DFT results

BEEF-vdW run on NbMoSi (P31m) finished: density of states within about 0.4 eV of the Fermi energy = 0.440 states/eV per atom
PET-OMat-S (machine-learned potential) run on NiPd₃Pt₄Bi₈ (P-3m1) finished: ΔH_f = -0.24 eV atom⁻¹
DD-RSH-CAM run on YAlN₂ (P-4m2), Y_Al⁰, simulation box of 32 atoms finished: computed largest spacing between adjacent energy levels near the Fermi level = 2.438 eV, computed energy of the lowest unoccupied state relative to the highest occupied state = 2.438 eV
r2SCAN run on Nb₂PtGa₃ (10-10) (P6₃/mmc), 8.9 Å thick film finished: surface energy = 1.73 J/m2
r2SCAN run on AlB2-type TaB₂, O_B, 1 out of 16 finished: lattice parameter along the a axis = 3.123 Å, cell length c = 3.348 Å, average distance from the dopant site to its 3 nearest neighbors = 1.853 Å, per-atom volume change ΔV/V_0 = 2.913 %
r2SCAN+rVV10 run on BaScCuSe₃ (P2₁/m), Br_Se (next to 1 Cu and 2 Sc), 1 out of 12 (remark: doubtful) finished: M_tot per cell = 0.185 μ_B, largest local magnetic moment (spin contribution) = 0.045 μ_B
PBEsol run on Mg3Ir2RhGa3 (P-62m) (remark: doubtful) finished: density of states within about 0.2 eV of the Fermi energy = 0.375 states/eV per atom
r2SCAN run on nickeline (NiAs) (P63/mmc) finished: lattice parameter along the a axis = 3.602 Å, cell length c = 5.008 Å; vs experiment: a = 3.61, c = 5.03 Å (NiAs type)